Calculated properties

Within PBEsol, CdSnPbCl6 [P312] (remark: doubtful) is found to have a hole effective mass (harmonic mean over directions) of 0.864 m_e.
Within PBEsol, Zn-site Ag (Ag_Zn) (site 4 of 6) in MgZn3O4 [P3m1] (x_Ag = 16.7%) is found to have a net spin magnetisation per cell of 0.998 μ_B and a maximum spin magnetic moment on a single atom of 0.466 μ_B.